Simulation summary

Q: What does r2SCAN give for tetragonal calcium zinc nitride Ca4ZnN6 (I4/mmm, No. 139) (treated as non-magnetic)?
A: The ρ_calc is 3.28 g/cm^3, the cohesive energy of the solid is 4.17 eV/atom and the electronic density of states at the Fermi level N(EF) is 0.20 per eV per atom.

Q: What does r2SCAN give for hexagonal calcium lanthanum aluminum silicide Ca2LaAl3Si3 (P-62m, No. 189)?
A: The net magnetization is 0.0 Bohr magnetons per atom.

Measurements on FeLiPO4 (triphylite, Pnma) find a formation enthalpy of -1616 kJ/mol (298 K).
Q: What does r2SCAN+U+rVV10 give for tetragonal FeLiPO4 (P4/n, No. 85)?
A: The E_form is -2.2 eV/atom.

Q: What does r2SCAN+rVV10 give for rhombohedral manganese bromide Mn3Br8 (R-3m, No. 166)?
A: The largest atom-resolved magnetic moment is 4.08 Bohr magnetons, the μ0M is 0.52 T, the unsigned degree of spin polarisation at EF is 100 % and the min(E_non-FM) − EFM is 9.9 meV per magnetic atom.